Relaxed structures from a DFT study of these cases:
- C on Si's site with added H near the interface of pseudomorphic Si0.75Ge0.25 on Si(001)
- C on Si's site near the interface of pseudomorphic Si0.75Ge0.25 on Si(001)

They can include metastable forms and reference structures, such as a clean host or a free molecule. Learned potentials proposed many of the starting structures, and made any amorphous part.

A periodic cell (CGe30HSi209, charge -1), relaxed in r2SCAN:
241
Lattice="12.174 0 0 0 12.174 0 0 0 32.9198" pbc="T T T"
Si 7.918 0.598 0.706
Si 11.564 1.854 0.71
Si 3.039 3.032 0.726
Si 6.681 4.287 0.704
Ge 10.345 5.475 0.731
Si 1.831 6.688 0.725
Si 5.471 7.928 0.721
Ge 9.122 9.136 0.731
Ge 0.629 10.311 0.708
Si 4.268 11.567 0.732
Ge 0.013 0.027 2.111
Si 3.656 1.217 2.104
Ge 7.31 2.443 2.102
Si 10.969 3.632 2.127
Si 2.409 4.852 2.079
Si 6.107 6.109 2.072
Si 9.753 7.31 2.139
Si 1.234 8.484 2.131
Si 4.86 9.741 2.107
Si 8.479 10.979 2.114
Si 1.858 0.615 3.499
Si 5.47 1.796 3.485
Si 9.161 3.027 3.502
Si 0.606 4.277 3.482
Ge 4.251 5.499 3.459
Si 7.912 6.71 3.458
Si 11.584 7.895 3.5
Si 3.045 9.143 3.494
Si 6.673 10.355 3.487
Ge 10.314 11.565 3.53
Si 7.298 8.516 4.817
Si 6.089 0.005 4.872
Si 9.715 1.242 4.926
Ge 1.202 2.442 4.905
Ge 4.87 3.627 4.899
Ge 8.531 4.878 4.878
Si 0.011 6.078 4.882
Si 3.618 7.321 4.865
Si 10.988 9.706 4.868
Si 2.472 10.984 4.86
Ge 5.484 7.884 6.236
Ge 9.139 9.08 6.231
Si 4.267 11.626 6.247
Si 7.885 0.636 6.266
Si 11.519 1.839 6.311
Si 3.032 3.055 6.312
Si 6.703 4.256 6.291
Si 10.385 5.465 6.274
Si 1.831 6.684 6.253
Ge 0.642 10.355 6.27
Si 9.732 7.247 7.642
Si 1.256 8.489 7.644
Ge 4.875 9.782 7.634
Si 0.001 0.032 7.662
Si 3.67 1.248 7.667
Si 7.298 2.445 7.657
Si 10.927 3.664 7.693
Si 2.44 4.881 7.654
Si 6.074 6.049 7.66
Ge 8.529 10.962 7.657
Si 1.837 0.622 9.009
Si 5.49 1.887 9.049
Si 0.614 4.267 9.017
Si 4.255 5.465 9.039
Si 7.91 6.653 8.991
Ge 11.568 7.919 9.02
Si 6.697 10.324 9.046
Si 10.376 11.586 9.042
Si 9.077 3.067 9.073
Ge 3.069 9.079 9.097
Ge 6.115 0.02 10.396
Si 9.721 1.224 10.389
Si 1.252 2.447 10.371
Si 0.044 6.079 10.397
Ge 7.298 8.459 10.422
Si 10.962 9.773 10.419
Si 2.389 10.968 10.382
Si 4.891 3.701 10.46
Si 8.413 4.891 10.456
Ge 3.836 7.252 10.58
Ge 10.331 5.52 11.734
Si 7.93 0.673 11.803
Ge 11.588 1.802 11.757
Si 3.048 3.043 11.764
Si 1.846 6.669 11.781
Si 9.143 9.173 11.763
Si 0.616 10.335 11.775
Ge 4.226 11.536 11.772
Si 6.582 4.481 11.973
Si 5.795 7.67 12.169
Si 3.628 1.221 13.147
Si 7.309 2.532 13.136
Si 2.532 4.884 13.141
Si 9.623 7.319 13.121
H 7.074 8.104 13.127
Si 1.208 8.496 13.121
Si 8.497 10.982 13.15
Ge 10.982 3.678 13.181
C 6.058 5.956 13.174
Ge 4.858 9.653 13.196
Si 0.006 12.129 13.162
Si 7.6 6.711 14.23
Si 4.517 5.519 14.319
Si 1.83 0.57 14.51
Ge 5.488 1.831 14.527
Si 9.102 3.096 14.542
Si 0.704 4.277 14.509
Ge 11.5 7.915 14.492
Si 2.986 9.099 14.55
Si 10.336 11.55 14.505
Si 6.697 10.363 14.555
Si 8.427 4.968 15.78
Si 3.726 7.257 15.806
Si 7.275 8.474 15.829
Ge 9.716 1.224 15.89
Ge 1.236 2.422 15.9
Si 4.904 3.731 15.85
Ge 0.014 6.067 15.912
Si 10.93 9.756 15.902
Si 2.421 10.938 15.896
Si 6.086 12.159 15.921
Si 3.097 3.087 17.241
Si 6.714 4.274 17.24
Si 10.267 5.476 17.209
Si 1.906 6.682 17.23
Si 5.479 7.92 17.239
Si 9.1 9.09 17.222
Si 7.883 0.598 17.292
Si 11.555 1.832 17.289
Si 0.592 10.353 17.256
Si 4.247 11.559 17.257
Si 12.167 -0.001 18.63
Si 3.667 1.237 18.601
Si 7.296 2.447 18.623
Si 10.918 3.673 18.603
Si 2.447 4.873 18.627
Si 6.087 6.091 18.607
Si 9.737 7.295 18.606
Si 1.247 8.514 18.588
Si 4.864 9.735 18.616
Si 8.506 10.924 18.607
Si 1.832 0.625 19.968
Si 5.478 1.829 19.987
Si 9.121 3.042 19.988
Si 0.592 4.272 19.96
Si 4.27 5.483 19.987
Si 7.91 6.697 19.977
Si 11.581 7.901 19.952
Si 3.043 9.135 19.982
Si 6.688 10.339 19.984
Si 10.335 11.548 19.974
Si 9.73 1.207 21.34
Si 1.206 2.446 21.331
Si 8.516 4.872 21.347
Si 0.001 6.09 21.339
Si 3.652 7.308 21.347
Si 7.303 8.517 21.349
Si 10.964 9.726 21.329
Si 2.438 10.969 21.337
Si 6.087 12.172 21.345
Si 4.868 3.655 21.351
Si 7.911 0.605 22.711
Si 11.56 1.824 22.7
Si 3.033 3.05 22.703
Si 6.694 4.261 22.714
Si 10.347 5.48 22.704
Si 1.825 6.698 22.707
Si 5.477 7.913 22.713
Si 9.137 9.126 22.703
Si 0.609 10.352 22.699
Si 4.26 11.568 22.709
Si 12.172 0.001 24.068
Si 3.646 1.222 24.068
Si 7.303 2.432 24.075
Si 10.954 3.651 24.068
Si 2.431 4.872 24.073
Si 6.085 6.087 24.078
Si 9.74 7.303 24.073
Si 1.217 8.527 24.069
Si 4.869 9.742 24.074
Si 8.526 10.953 24.071
Si 1.823 0.611 25.435
Si 5.474 1.827 25.434
Si 9.13 3.042 25.437
Si 0.605 4.262 25.436
Si 4.258 5.478 25.438
Si 7.914 6.695 25.439
Si 11.565 7.916 25.436
Si 3.042 9.133 25.436
Si 6.697 10.347 25.436
Si 10.348 11.567 25.438
Si 6.084 0 26.799
Si 9.74 1.219 26.806
Si 1.216 2.437 26.802
Si 4.868 3.651 26.801
Si 8.52 4.866 26.803
Si 12.172 6.088 26.802
Si 3.65 7.306 26.799
Si 7.306 8.521 26.802
Si 10.957 9.741 26.803
Si 2.434 10.96 26.8
Si 7.909 0.61 28.166
Si 11.567 1.83 28.171
Si 3.044 3.045 28.168
Si 6.692 4.258 28.168
Si 10.345 5.476 28.167
Si 1.826 6.698 28.166
Si 5.478 7.911 28.162
Si 9.13 9.134 28.168
Si 0.61 10.35 28.166
Si 4.259 11.567 28.167
Si 0.005 0.002 29.531
Si 3.653 1.22 29.535
Si 7.299 2.432 29.535
Si 10.957 3.655 29.54
Si 2.436 4.873 29.53
Si 6.079 6.085 29.53
Si 9.734 7.302 29.528
Si 1.22 8.525 29.532
Si 4.872 9.736 29.525
Si 8.52 10.961 29.534
Si 1.828 0.61 30.901
Si 5.475 1.827 30.909
Si 9.125 3.04 30.899
Si 0.616 4.266 30.899
Si 4.256 5.481 30.905
Si 7.903 6.697 30.891
Si 11.563 7.909 30.886
Si 3.053 9.127 30.895
Si 6.691 10.351 30.895
Si 10.351 11.574 30.893
Si 8.496 4.867 32.249
Si 10.954 9.737 32.233
Si 9.743 1.219 32.271
Si 1.22 2.438 32.266
Si 4.858 3.654 32.274
Si 0.02 6.099 32.259
Si 3.65 7.306 32.277
Si 7.277 8.517 32.254
Si 2.472 10.961 32.253
Si 6.087 12.171 32.273

A periodic cell (CGe30HSi209, charge -1), relaxed in r2SCAN:
241
Lattice="12.174 0 0 0 12.174 0 0 0 32.9198" pbc="T T T"
Si 7.924 0.582 0.702
Si 11.569 1.839 0.705
Si 3.043 3.017 0.721
Si 6.685 4.27 0.701
Ge 10.347 5.458 0.728
Si 1.832 6.668 0.713
Si 5.475 7.908 0.711
Ge 9.128 9.118 0.721
Ge 0.635 10.294 0.698
Si 4.278 11.548 0.719
Ge 0.022 0.007 2.099
Si 3.671 1.194 2.087
Ge 7.315 2.425 2.098
Si 10.971 3.613 2.124
Si 2.411 4.835 2.071
Si 6.111 6.091 2.066
Si 9.756 7.293 2.133
Si 1.233 8.459 2.114
Si 4.864 9.718 2.093
Si 8.486 10.957 2.102
Si 1.882 0.581 3.474
Si 5.477 1.77 3.478
Si 9.167 2.999 3.499
Si 0.61 4.256 3.474
Ge 4.255 5.473 3.451
Si 7.918 6.687 3.451
Si 11.589 7.874 3.492
Si 3.047 9.102 3.469
Si 6.68 10.323 3.469
Ge 10.326 11.535 3.515
Si 7.303 8.491 4.809
Si 2.472 10.932 4.828
Si 9.727 1.201 4.912
Ge 1.233 2.408 4.867
Ge 4.877 3.602 4.89
Ge 8.541 4.855 4.869
Si 0.014 6.059 4.877
Si 3.623 7.293 4.856
Si 10.994 9.68 4.864
Si 6.095 12.139 4.851
Si 7.893 0.576 6.246
Si 1.837 6.658 6.248
Ge 5.49 7.85 6.226
Ge 9.143 9.051 6.225
Si 4.266 11.555 6.203
Si 11.564 1.785 6.258
Si 3.04 3.025 6.301
Si 6.715 4.224 6.277
Si 10.39 5.443 6.269
Ge 0.654 10.323 6.262
Si 3.65 1.165 7.598
Si 7.316 2.393 7.611
Si 11 3.608 7.615
Si 6.091 6.021 7.649
Si 9.724 7.225 7.646
Si 1.257 8.459 7.644
Ge 4.889 9.742 7.632
Si 2.447 4.859 7.651
Ge 8.521 10.912 7.674
Si 0.013 12.171 7.653
Si 5.477 1.765 8.934
Si 9.176 2.966 8.945
Si 1.843 0.603 9.004
Si 0.621 4.247 9.015
Si 4.279 5.419 9.027
Si 7.909 6.616 9.01
Ge 11.567 7.891 9.019
Si 10.388 11.539 9.032
Ge 3.068 9.076 9.092
Si 6.696 10.247 9.084
Si 4.869 3.542 10.309
Si 8.55 4.76 10.279
Si 9.752 1.181 10.367
Si 1.276 2.443 10.375
Si 0.018 6.057 10.406
Si 10.955 9.735 10.425
Si 2.388 10.963 10.394
Ge 6.121 12.153 10.381
Ge 7.252 8.38 10.518
Ge 3.761 7.206 10.553
Si 6.762 4.038 11.556
Ge 11.6 1.801 11.748
Ge 10.293 5.497 11.737
Si 7.971 0.569 11.777
Si 3.073 3.084 11.763
Si 1.802 6.671 11.803
Si 9.134 9.124 11.783
Si 0.602 10.336 11.782
Ge 4.215 11.6 11.777
Si 5.533 7.735 12.157
H 6.375 5.222 12.402
Si 7.367 2.397 13.089
Si 1.184 8.513 13.143
Si 3.622 1.274 13.151
Ge 11.008 3.683 13.178
Si 2.594 4.94 13.164
Si 9.539 7.285 13.154
Ge 4.843 9.743 13.205
Si 8.522 10.934 13.156
Si 0.009 12.141 13.166
C 5.899 6.637 13.612
Si 4.489 5.744 14.444
Si 7.562 6.774 14.442
Si 1.827 0.609 14.514
Ge 5.498 1.891 14.509
Si 9.099 3.115 14.509
Si 0.731 4.315 14.505
Ge 11.448 7.931 14.497
Si 10.338 11.573 14.512
Si 2.972 9.137 14.57
Si 6.699 10.397 14.566
Si 4.91 3.816 15.821
Si 8.411 4.967 15.802
Si 6.079 0.037 15.916
Ge 9.708 1.26 15.89
Ge 1.234 2.462 15.905
Ge 0.002 6.097 15.916
Si 3.628 7.342 15.928
Si 7.293 8.574 15.923
Si 10.922 9.787 15.917
Si 2.411 10.982 15.905
Si 3.107 3.139 17.225
Si 10.257 5.51 17.215
Si 7.876 0.637 17.297
Si 11.548 1.871 17.29
Si 6.691 4.306 17.262
Si 1.829 6.745 17.309
Si 5.458 7.975 17.274
Si 9.112 9.175 17.287
Si 0.584 10.39 17.267
Si 4.245 11.6 17.261
Si 12.157 0.039 18.637
Si 3.663 1.285 18.597
Si 7.289 2.48 18.634
Si 10.906 3.705 18.611
Si 2.432 4.905 18.636
Si 6.074 6.135 18.624
Si 9.724 7.333 18.62
Si 1.2 8.572 18.644
Si 4.853 9.786 18.644
Si 8.507 10.993 18.653
Si 1.828 0.661 19.967
Si 5.47 1.86 19.996
Si 9.113 3.074 20
Si 0.583 4.298 19.968
Si 4.257 5.514 19.996
Si 7.901 6.729 19.991
Si 11.547 7.941 19.991
Si 3.029 9.174 20.002
Si 6.681 10.381 20.008
Si 10.337 11.601 20.005
Si 1.197 2.472 21.339
Si 2.427 11.007 21.349
Si 6.077 0.035 21.363
Si 9.728 1.25 21.364
Si 4.859 3.684 21.358
Si 8.509 4.902 21.357
Si 12.167 6.116 21.35
Si 3.642 7.338 21.357
Si 7.294 8.55 21.361
Si 10.941 9.765 21.358
Si 7.905 0.633 22.725
Si 11.559 1.852 22.718
Si 3.026 3.072 22.709
Si 6.688 4.284 22.721
Si 10.342 5.501 22.715
Si 1.818 6.72 22.716
Si 5.47 7.936 22.721
Si 9.12 9.155 22.724
Si 0.601 10.378 22.71
Si 4.252 11.595 22.721
Si 12.164 0.022 24.08
Si 3.639 1.246 24.078
Si 7.297 2.457 24.085
Si 10.951 3.675 24.081
Si 2.426 4.892 24.079
Si 6.079 6.108 24.083
Si 9.734 7.324 24.081
Si 1.211 8.548 24.075
Si 4.861 9.763 24.08
Si 8.513 10.979 24.087
Si 1.819 0.625 25.443
Si 5.469 1.842 25.441
Si 9.127 3.057 25.444
Si 0.604 4.278 25.445
Si 4.255 5.491 25.442
Si 7.91 6.708 25.444
Si 11.562 7.93 25.441
Si 3.038 9.147 25.441
Si 6.688 10.362 25.446
Si 10.343 11.581 25.447
Si 6.078 0.013 26.806
Si 9.735 1.231 26.811
Si 1.213 2.449 26.808
Si 4.864 3.663 26.806
Si 8.516 4.878 26.808
Si 12.17 6.102 26.808
Si 3.647 7.317 26.802
Si 7.302 8.532 26.805
Si 10.953 9.752 26.807
Si 2.43 10.971 26.805
Si 7.907 0.614 28.169
Si 11.565 1.834 28.173
Si 3.043 3.049 28.17
Si 6.691 4.262 28.17
Si 10.345 5.48 28.169
Si 1.826 6.703 28.168
Si 5.477 7.914 28.162
Si 9.129 9.136 28.169
Si 0.609 10.353 28.168
Si 4.256 11.571 28.171
Si 0.004 0.004 29.531
Si 3.652 1.223 29.537
Si 7.298 2.434 29.536
Si 10.955 3.655 29.54
Si 2.435 4.874 29.53
Si 6.078 6.086 29.529
Si 9.733 7.303 29.527
Si 1.22 8.526 29.531
Si 4.872 9.737 29.523
Si 8.521 10.962 29.532
Si 1.829 0.604 30.899
Si 5.477 1.821 30.908
Si 9.127 3.034 30.898
Si 0.617 4.258 30.896
Si 4.258 5.473 30.902
Si 7.905 6.69 30.888
Si 11.565 7.902 30.883
Si 3.056 9.12 30.892
Si 6.695 10.343 30.891
Si 10.353 11.568 30.89
Si 8.498 4.859 32.247
Si 7.279 8.507 32.248
Si 10.957 9.728 32.227
Si 2.477 10.952 32.246
Si 9.746 1.211 32.268
Si 1.222 2.429 32.263
Si 4.859 3.645 32.271
Si 0.018 6.087 32.253
Si 3.651 7.296 32.27
Si 6.094 12.161 32.265

A periodic cell (CGe30HSi209, net moment 1 μB), relaxed in r2SCAN:
241
Lattice="12.174 0 0 0 12.174 0 0 0 32.9198" pbc="T T T"
Si 7.904 0.596 0.695
Si 11.552 1.849 0.701
Si 3.027 3.028 0.719
Si 6.67 4.283 0.698
Ge 10.331 5.468 0.724
Si 1.817 6.681 0.717
Si 5.458 7.924 0.713
Ge 9.109 9.133 0.72
Ge 0.616 10.306 0.698
Si 4.256 11.564 0.724
Ge 12.169 0.019 2.097
Si 3.639 1.211 2.095
Ge 7.293 2.437 2.093
Si 10.947 3.622 2.118
Si 2.389 4.845 2.07
Si 6.088 6.104 2.062
Si 9.731 7.304 2.124
Si 1.213 8.476 2.116
Si 4.841 9.736 2.095
Si 8.457 10.974 2.097
Ge 4.231 5.492 3.447
Si 7.892 6.704 3.446
Si 1.839 0.604 3.483
Si 5.452 1.791 3.474
Si 9.141 3.015 3.495
Si 0.582 4.267 3.468
Si 11.558 7.889 3.482
Si 3.022 9.133 3.474
Si 6.653 10.35 3.472
Ge 10.289 11.563 3.509
Si 3.589 7.314 4.849
Si 7.272 8.51 4.799
Si 10.95 9.701 4.839
Si 2.445 10.966 4.84
Si 9.69 1.225 4.92
Ge 1.17 2.426 4.885
Ge 4.843 3.619 4.885
Ge 8.505 4.869 4.863
Si 12.149 6.07 4.86
Si 6.068 12.17 4.857
Si 1.791 6.678 6.223
Ge 5.457 7.876 6.215
Ge 9.109 9.075 6.212
Ge 0.595 10.358 6.234
Si 4.242 11.604 6.219
Si 7.859 0.616 6.261
Si 11.493 1.825 6.302
Si 2.999 3.036 6.284
Si 6.68 4.242 6.273
Si 10.353 5.458 6.261
Si 3.628 1.218 7.629
Si 7.274 2.432 7.64
Si 2.381 4.864 7.61
Si 6.049 6.042 7.633
Si 9.693 7.244 7.621
Si 1.185 8.488 7.593
Ge 4.865 9.773 7.62
Si 12.142 0.014 7.654
Si 10.895 3.655 7.675
Ge 8.497 10.937 7.659
Si 1.809 0.608 8.994
Si 5.45 1.837 8.993
Si 0.574 4.258 9.005
Si 4.209 5.422 8.967
Si 7.877 6.646 8.98
Ge 11.521 7.915 9.002
Ge 2.988 9.125 9.009
Si 10.343 11.574 9.039
Si 9.052 3.059 9.059
Si 6.673 10.297 9.07
Si 1.211 2.431 10.349
Ge 6.097 0.013 10.39
Si 9.694 1.22 10.379
Si 4.809 3.634 10.371
Si 8.364 4.881 10.434
Si 12.142 6.07 10.379
Ge 3.616 7.23 10.399
Si 10.92 9.758 10.418
Si 2.365 10.966 10.382
Ge 7.245 8.411 10.466
Ge 11.559 1.796 11.747
Si 3.007 3.001 11.738
Ge 10.267 5.517 11.743
Si 7.904 0.699 11.798
Si 6.468 4.435 11.834
Si 1.761 6.649 11.772
Si 9.097 9.179 11.79
Si 0.589 10.331 11.77
Ge 4.233 11.489 11.774
Si 5.442 7.583 11.879
C 5.75 5.934 12.882
Si 3.622 1.191 13.136
Si 7.261 2.57 13.121
Si 2.441 4.839 13.106
Si 9.749 7.381 13.146
Si 1.269 8.522 13.115
Ge 10.953 3.674 13.171
Ge 4.921 9.576 13.176
Si 8.513 11.02 13.153
Si 0.005 12.135 13.158
H 6.634 6.209 13.517
Si 4.391 5.508 14.244
Si 1.831 0.569 14.508
Ge 5.476 1.822 14.518
Si 9.084 3.097 14.524
Si 0.657 4.262 14.512
Ge 11.603 7.967 14.518
Si 3.041 9.107 14.546
Si 6.737 10.351 14.54
Si 10.352 11.569 14.516
Si 8.214 6.827 14.775
Si 4.916 3.755 15.804
Si 3.747 7.253 15.789
Ge 9.723 1.243 15.897
Ge 1.248 2.425 15.901
Ge 0.05 6.077 15.921
Si 10.962 9.789 15.923
Si 2.447 10.946 15.892
Si 6.095 12.149 15.91
Si 8.578 4.878 15.96
Si 7.356 8.596 15.97
Si 3.122 3.106 17.227
Si 1.942 6.688 17.239
Si 5.498 7.919 17.241
Si 7.893 0.603 17.292
Si 11.575 1.84 17.301
Si 6.706 4.29 17.251
Si 10.388 5.466 17.326
Si 9.176 9.174 17.322
Si 0.63 10.366 17.268
Si 4.266 11.565 17.26
Si 0.021 0.011 18.642
Si 3.692 1.254 18.595
Si 7.308 2.455 18.622
Si 2.477 4.877 18.635
Si 6.11 6.108 18.626
Si 9.77 7.316 18.648
Si 1.272 8.52 18.597
Si 4.882 9.74 18.62
Si 10.992 3.65 18.678
Si 8.546 10.987 18.675
Si 1.861 0.642 19.974
Si 5.497 1.838 19.994
Si 9.139 3.049 20
Si 0.653 4.27 20.009
Si 4.292 5.492 20
Si 7.934 6.709 19.997
Si 11.616 7.916 19.98
Si 3.065 9.143 19.992
Si 6.706 10.35 19.997
Si 10.377 11.587 20.019
Si 2.458 10.98 21.342
Si 6.1 0.007 21.354
Si 9.755 1.234 21.373
Si 1.247 2.444 21.365
Si 4.889 3.662 21.362
Si 8.535 4.878 21.359
Si 0.028 6.097 21.36
Si 3.67 7.316 21.358
Si 7.319 8.529 21.362
Si 10.988 9.741 21.351
Si 7.926 0.611 22.722
Si 11.585 1.843 22.724
Si 3.066 3.054 22.728
Si 6.713 4.266 22.725
Si 10.367 5.487 22.715
Si 1.847 6.707 22.725
Si 5.493 7.92 22.724
Si 9.154 9.134 22.713
Si 0.632 10.365 22.712
Si 4.275 11.576 22.719
Si 0.011 0.01 24.081
Si 3.665 1.224 24.086
Si 7.316 2.437 24.084
Si 10.971 3.664 24.086
Si 2.448 4.878 24.087
Si 6.098 6.092 24.085
Si 9.752 7.309 24.08
Si 1.232 8.536 24.08
Si 4.88 9.747 24.081
Si 8.537 10.958 24.08
Si 1.835 0.618 25.445
Si 5.489 1.829 25.448
Si 9.141 3.047 25.444
Si 0.62 4.272 25.449
Si 4.272 5.483 25.448
Si 7.925 6.699 25.444
Si 11.576 7.922 25.442
Si 3.054 9.14 25.445
Si 6.707 10.35 25.442
Si 10.359 11.572 25.445
Si 6.092 0 26.807
Si 9.745 1.222 26.81
Si 1.222 2.442 26.809
Si 4.874 3.654 26.808
Si 8.525 4.869 26.807
Si 0.005 6.096 26.809
Si 3.656 7.31 26.805
Si 7.311 8.523 26.806
Si 10.961 9.744 26.807
Si 2.439 10.964 26.807
Si 7.914 0.61 28.169
Si 11.57 1.832 28.173
Si 3.048 3.048 28.171
Si 6.696 4.26 28.171
Si 10.349 5.478 28.168
Si 1.831 6.703 28.17
Si 5.482 7.913 28.165
Si 9.133 9.135 28.17
Si 0.613 10.352 28.168
Si 4.263 11.569 28.171
Si 0.002 0.002 29.53
Si 3.65 1.221 29.536
Si 7.297 2.432 29.535
Si 10.954 3.655 29.539
Si 2.434 4.874 29.531
Si 6.077 6.084 29.53
Si 9.731 7.301 29.527
Si 1.218 8.526 29.533
Si 4.869 9.736 29.525
Si 8.518 10.96 29.534
Si 1.824 0.609 30.898
Si 5.471 1.827 30.906
Si 9.121 3.039 30.896
Si 0.612 4.264 30.896
Si 4.252 5.48 30.903
Si 7.898 6.696 30.888
Si 11.558 7.906 30.883
Si 3.049 9.126 30.893
Si 6.686 10.35 30.892
Si 10.347 11.572 30.89
Si 8.485 4.864 32.244
Si 7.265 8.514 32.247
Si 10.943 9.733 32.227
Si 2.462 10.959 32.247
Si 9.733 1.215 32.265
Si 1.21 2.435 32.261
Si 4.848 3.651 32.27
Si 0.008 6.093 32.253
Si 3.639 7.302 32.273
Si 6.076 12.169 32.266
